First-principles data

amorphous W58Ta37Y5 by DFT-r2SCAN (remark: a learned potential made the glass; the density missed its lab check) → modulus of elasticity in tension 135.815 GPa, mean coordination by solid-angle shells 12.713, mean bond length by solid-angle shells 2.986 Å
Si12W21Zr67 metallic glass by DFT-r2SCAN (remark: a learned potential made the glass) → modulus of elasticity in tension 79.888 GPa
amorphous Fe65Nb19B16 by DFT-r2SCAN (remark: a learned potential made the glass; the density missed its lab check) → modulus of elasticity in tension 132.909 GPa, mean coordination by solid-angle shells 12.229, mean bond length by solid-angle shells 2.576 Å
Mo35W65 metallic glass by DFT-r2SCAN (remark: a learned potential made the glass) → modulus of elasticity in tension 178.679 GPa
amorphous Fe45B30Co25 by DFT-r2SCAN (remark: a learned potential made the glass; the density missed its lab check) → modulus of elasticity in tension 176.280 GPa, mean coordination by solid-angle shells 11.815, mean bond length by solid-angle shells 2.387 Å
B34Fe60Nb6 metallic glass by DFT-r2SCAN (remark: a learned potential made the glass; the density missed its lab check) → modulus of elasticity in tension 202.522 GPa, mean coordination by solid-angle shells 11.690, mean bond length by solid-angle shells 2.411 Å
Ta36W5Zr59 metallic glass by DFT-r2SCAN (remark: a learned potential made the glass) → modulus of elasticity in tension 62.384 GPa
Mo52Zr48 metallic glass by DFT-r2SCAN (remark: a learned potential made the glass) → modulus of elasticity in tension 74.233 GPa
Ni22Pt7W71 metallic glass by DFT-r2SCAN (remark: a learned potential made the glass) → modulus of elasticity in tension 171.100 GPa
B24Fe76 metallic glass by DFT-r2SCAN (remark: a learned potential made the glass) → modulus of elasticity in tension 162.061 GPa
B12C8Fe68Ni12 metallic glass by DFT-r2SCAN (remark: a learned potential made the glass) → modulus of elasticity in tension 140.241 GPa
Ni3MnS4 (No. 215) by DFT-r2SCAN → modulus of elasticity in tension 75.6 GPa, Poisson's ratio (μ) 0.23, incompressibility K 47.5 GPa, universal anisotropy factor AU 0.47